Simulation summary

formula & space group & functional & T$_c$ (iso. Eliashberg, r2SCAN) [K] \\
\hline
PdAu2 & Immm & isotropic Eliashberg theory in r2SCAN & 0.0 \\
CaGa & Cmcm & isotropic Eliashberg theory in r2SCAN & 1.0 \\
tetragonal Th$_2$Hg & I4/mcm & isotropic Eliashberg theory in r2SCAN & 1.2 \\
cubic Zr$_4$Ni$_4$Sn$_3$Sb & P$\bar{4}$3m & isotropic Eliashberg theory in r2SCAN & 0.0 \\
rhombohedral Ra$_2$CuCd & R3m & isotropic Eliashberg theory in r2SCAN & 0.0 \\
cubic ThBi$_3$ & Pm$\bar{3}$m & isotropic Eliashberg theory in r2SCAN & 2.8 \\
Pt4PbSb3 & Imm2 & isotropic Eliashberg theory in r2SCAN & 1.3 \\